Simulation summary

| compound | space group | case | functional | remark | ΔE_f [eV] |
|---|---|---|---|---|---|
| In5P3AsSb | Cm | neutral O interstitial, 30-atom cell, from the pure elements | r2SCAN+D3(BJ) | - | -1.47 |
| InGa5As3Sb3 | Pmm2 | neutral Ga vacancy (site 5 of 5), 24-atom cell, from the pure elements | r2SCAN meta-GGA | - | 3.47 |
| Hf4InMgN2 | P-6m2 | point defect Vac_N^{×}, 32-atom cell, from the pure elements | HSE06 hybrid DFT | doubtful: it includes the strain energy of another functional's geometry | 4.19 |
| Mg2Zn4S5Se | Cm | neutral Cu interstitial, 36-atom cell, from the pure elements | SevenNet-0 (machine-learned potential) | - | 1.28 |
| CePtAl4Ge2 | R-3m | neutral Ce-on-Al antisite (4-fold site), 32-atom cell, from the pure elements | DFT (PBEsol) | - | 1.61 |
| K2NaRhH6 | P-3m1 | neutral K interstitial, 30-atom cell, from the pure elements | MS-PBEl | doubtful: it includes the strain energy of another functional's geometry | 1.97 |
| RhIn2 | I4/mcm | neutral In-on-Rh antisite, 24-atom cell, Rh-rich | HSE06 hybrid DFT | doubtful: it includes the strain energy of another functional's geometry | 3.18 |
| PdPt5Te12 | C2/m | point defect Vac_Te^{×} (site 3 of 4), 36-atom cell, from the pure elements | rVV10 | - | 1.65 |
| SSeTeZn3 | Pm | point defect Vac_Se^{×} (site 1 of 2), 24-atom cell, from the pure elements | SevenNet-0 (machine-learned potential) | - | 3.06 |
| MgS5SeZn5 | P3m1 | point defect Vac_S^{×} (site 3 of 5), 36-atom cell, from the pure elements | BEEF-vdW | doubtful: it includes the strain energy of another functional's geometry | 3.57 |
| As2CaCo2 | I4/mmm | point defect Vac_As^{×}, 25-atom cell, from the pure elements | r2SCAN meta-GGA | - | 3.24 |
| CrPt3Si4Y2 | P-4m2 | point defect Y_Pt^{×} (4-fold site), 30-atom cell, from the pure elements | SevenNet-l3i5 (machine-learned potential) | - | 3.16 |
| N3NbTa2 | P6_3/mmc | point defect B_i^{×}, 48-atom cell, from the pure elements | TM | doubtful: it includes the strain energy of another functional's geometry | 3.00 |
| Sb4STe5 | - | neutral Te vacancy (site 5 of 5) in a sheet, 20-atom cell, from the pure elements | rev-vdW-DF2 | doubtful: it includes the strain energy of another functional's geometry | 1.16 |
| IrY8Zn2 | P-1 | point defect Vac_Zn^{×}, 33-atom cell, from the pure elements | PET-OMat-S (machine-learned potential) | - | 1.37 |
| MgPbSe6Sn4 | P2/m | point defect Vac_Se^{×} (site 2 of 4), 24-atom cell, from the pure elements | r2SCAN meta-GGA | - | 2.28 |